Crystal	Symmetry	observed	Functional	Remark	E_f [eV atom⁻¹]
In₆Ga₄P₆SbAs₃	Pm, no. 6	-	rSCAN	doubtful: it includes the strain energy of another functional's geometry	-0.34
W₂MoSiGe₅	C2, no. 5	-	PET-MAD-S 1.6+D3(BJ) (machine-learned potential)	-	-0.02
K4CdP2	R-3m	-	PET-OMat-S (machine-learned potential)	-	-0.37
C54 TiGe2	Fddd	-	DFT (LDA)	doubtful: it includes the strain energy of another functional's geometry	-0.50
V₂NbB₃	P-3m1, no. 164	-	RPBE	-	-0.46
arsenic(III) iodide	R-3, no. 148	formation enthalpy -58.2 kJ/mol, or -0.151 eV/atom (D0_5, trigonal, 298 K)	PET-OMat-S+D3(BJ) (machine-learned potential)	-	-0.53
Cs₂TiBrI₅	I4mm, no. 107	-	DFT (LDA)	-	-1.56
Ca₆SnGeO₂	Fm-3m, no. 225	-	MACE-MPA-0 (machine-learned potential)	-	-1.66
Ca4Bi2O	I4/mmm	-	DFT (LDA)	doubtful: it includes the strain energy of another functional's geometry	-1.77
Hf₂O₂STe	P2₁, no. 4	-	DFT (LDA)	-	-2.51
ScAlGa₂O₆	Cm, no. 8	-	DFT-PBE	doubtful: it includes the strain energy of another functional's geometry	-2.42
theta-aluminum oxide	-	Al2O3 (corundum, R-3c): formation enthalpy -1675.7 kJ/mol (298 K, calorimetry)	DFT-PBE	-	-2.97